shorted MIM capacitor with a wurtzite Al₀.₆₇Sc₀.₃₃N(0001) dielectric and Pt(111) electrodes, 8 cation planes thick, ordered alloy with zigzag chains of the rarer cation, fcc Pt strained to fit the film, abrupt single-domain model, polarized from bottom to top, with one N vacancy in the outermost layer at the top interface, one per 55 Å², neutral cell by r2SCAN+rVV10 (remark: not checked against measurements) → distance between the vacant site and its nearest Sc neighbour in the relaxed structure 2.33 Å, distance between the vacant site and its nearest Al neighbour in the relaxed structure 2.59 Å